Computed values

When cleavage through a sheet of Be on Ir sites in the (111) plane of Ir (Fm-3m) (3.91 Be per nm² or 1 per 4 primitive cells of the plane, neutral cell, cut between atomic planes 2.22 Å apart) is calculated with RPBE on rescaled r2SCAN geometries (remark: the same calculation in r2SCAN missed its lab check), the segregation energy per Be atom from the bulk to the relaxed fracture surface (negative for an embrittler) is 0.23 eV and the relative change in relaxed W_sep vs. the pure crystal is 3.3 %.